| crystal | symmetry | system | functional | remark | result |
|---|---|---|---|---|---|
| sodium manganese oxide (NaMn3O6) | C2/m | - | DFT (PBEsol) | - | minimum atomic pair distance r_min 1.902 angstrom |
| fluorite-type PtAl2 | Fm-3m | Cr substituting for Pt, 1 in 8 | HSEsol | - | mean density of states in a window of roughly ±0.4 eV centred on EF 0.357 states/eV per atom; spin polarisation near the Fermi level -4.73 %; M_tot per cell 5.185 μB; largest local magnetic moment (spin contribution) 4.028 μB |
| intermetallic Nb3Au2 | I4/mmm | Nb-site Lu (LuNb) (next to 5 Au and 9 Nb), 1 in 15 | vdW-DF | doubtful: it includes the strain energy of another functional's geometry | substitutional energy -0.43 eV |
| Al4InPSb4 | I-4 | (100)-oriented surface, 9.6 Å film | HSE06 hybrid DFT | - | calculated energy band gap 0.90 eV |